| formula | case | method | remark | Ru Bader charge (ground state) [e] | Bader charge on core-ionised Ru, counting the hole's positive charge [e] |
|---|---|---|---|---|---|
| Ru(0001), with a full layer of H in fcc hollows | surface Ru atom (bonded to 4 H and 9 Ru; 0.1 Å above the adsorbate-free surface's top heavy atom) beside intact adsorbed O2, coverage 0.99 per nm² | r2SCAN on r2SCAN+rVV10 geometries | at best metastable, as a reacted form is lower; a bond of the surface opens | 0.18 | -0.17 |
| bare RuAl(110) surface | surface Ru atom (bonded to 6 Al and 4 Ru, and to 2 C and Co of the adsorbate; 0.2 Å above the adsorbate-free surface's top heavy atom) beside intact adsorbed Co(CO)3(NO), coverage 1.00 per nm² | r2SCAN on r2SCAN+rVV10 geometries | at best metastable, as a reacted form is lower | -0.99 | -1.00 |